Calculated properties

r²SCAN+rVV10 run on bare buckled-dimer Ge(100), p(2×2) cell, following chlorine adsorption to 3.1 × 10¹⁴ cm⁻², removal of one surface atom as GeCl2(g), cell area 1.28 nm² (remark: not checked against measurements; an upper bound) finished: removal energy (at the easiest site found, with any ligands taken from the surface) = 3.68 eV
r²SCAN+rVV10 run on hydroxylated α-phase Al₂O₃(0001) with 15.3 bridging OH per nm², after adsorbing 1.5 HF per nm², removal of one surface atom as H2O(g), cell area 1.37 nm² (remark: not checked against measurements; a rebuilt layer, which a real surface needn't reach; an upper bound) finished: removal energy (at the easiest site found, with any ligands taken from the surface) = 0.67 eV
HSE06//r²SCAN+rVV10 run on Si(111) with every top Si atom bearing a single H, removal of one surface atom as SiH(g), cell area 1.15 nm² (remark: not checked against measurements; an upper bound) finished: removal energy (at the easiest site found, with any ligands taken from the surface) = 6.96 eV
RPBE//r²SCAN+rVV10 run on diamond(100) slab with H surface coverage of 15.8 atoms per square nanometre, built from the bare (2×1) surface with symmetric dimers, removal of one surface atom as CH2(g), cell area 1.01 nm² (remark: not checked against measurements; an upper bound; r2SCAN+rVV10's magnetism here may be an artefact) finished: removal energy (at the easiest site found, with any ligands taken from the surface) = 9.41 eV
r²SCAN+rVV10 run on initially bare Au(100), after adsorbing 3.0 Br per nm², removal of one surface atom as AuBr(g), 1.34 nm² cell (remark: not checked against measurements; an upper bound) finished: removal energy (at the easiest site found, with any ligands taken from the surface) = 3.96 eV
RPBE//r²SCAN+rVV10 run on initially unpassivated nickel (111) surface with chlorine adsorbed to an areal density of 19.2 atoms/nm², removal of one surface atom as Ni(g), cell area 0.62 nm² (remark: not checked against measurements; a lower structure may exist; a rebuilt layer, which a real surface needn't reach; an upper bound; its electronic state is in doubt) finished: removal energy (at the easiest site found, with any ligands taken from the surface) = 3.66 eV
r²SCAN+rVV10 run on TiN(111), with a full layer of O in the places of the next N, after adsorbing 6.5 Cl per nm², removal of one surface atom as TiCl4(g), cell area 0.93 nm² (remark: not checked against measurements; a rebuilt layer, which a real surface needn't reach; an upper bound) finished: removal energy (at the easiest site found, with any ligands taken from the surface) = 1.34 eV
r²SCAN+rVV10 run on initially bare Mo(100), after adsorbing 2.5 Cl per nm², removal of one surface atom as Mo(g), 0.79 nm² cell (remark: not checked against measurements; an upper bound; r2SCAN+rVV10's magnetism here may be an artefact) finished: removal energy (at the easiest site found, with any ligands taken from the surface) = 6.43 eV